DFT results

crystal; symmetry; system; functional; remark; ⁷³Ge principal hyperfine coupling constant of smallest magnitude [MHz]; ⁷³Ge A-tensor principal component (second largest in magnitude) [MHz]; largest-magnitude principal value of the ⁷³Ge hyperfine tensor [MHz]
diamond-cubic Ge; Fd-3m; Hg on Ge's site, at the measured lattice, charge -1, spin 1/2, about Cs symmetry, nucleus: Ge with 4 Ge at 2.43 to 2.46 Å, 6.26 Å from the atom with the most spin; HSE06; "probably depends on the cell's size; sensitive to the k-mesh; the isotropic part lacks core polarization"; -1.83; -1.85; -5.08
zinc-blende Si₀.₅Ge₀.₅; -; point defect S_Si, an ordered alloy, charge +1, spin 1/2, about Td symmetry, nucleus: Ge with 3 Si at 2.39 Å and 1 S at 2.51 Å, with the most spin, mean of 4 alike; HSE06; the isotropic part lacks core polarization; -11.5; -11.5; -29.2
hexagonal GeO₂; -; Si_Ge–Y_Ge complex, charge 0, spin 1/2, about C1 symmetry, nucleus: Ge with 4 O at 1.73 to 1.74 Å, 4.42 Å from the atom with the most spin; HSE06; "a lower, rearranged state exists; the isotropic part lacks core polarization"; 0.71; 0.76; 0.78